DFT results

| Crystal | Space group | Case | Functional | Remark | Result |
|---|---|---|---|---|---|
| acid dissociation [PtCl2(OH)2(H2O)2] ⇌ [PtCl2(OH)3(H2O)]⁻ + H⁺ in water | - | - | r2SCAN-D4/SMD//B3LYP-D4 with 12 explicit outer waters | the same calculation in ωB97M-V/SMD missed its lab check; the method's mean absolute error on like measurements is 2.6 log units | pKa at 25 °C 1.1 |
| Li$_{5}$Tl$_{2}$ | R$\bar{3}$m | r2SCAN structure | LAK + Boltzmann transport with a constant mean free path | the same calculation in r2SCAN missed its lab check; a component's sign depends on the scattering that is assumed | ordinary weak-field Hall coefficient at 295 K (negative if electron-like) (field along a) 1.09 ×10⁻¹⁰ m³/C; ordinary weak-field Hall coefficient at 295 K (negative if electron-like) (field along c) 1.06 ×10⁻¹⁰ m³/C; ordinary weak-field Hall coefficient at 295 K (negative if electron-like) (averaged over directions) 1.08 ×10⁻¹⁰ m³/C |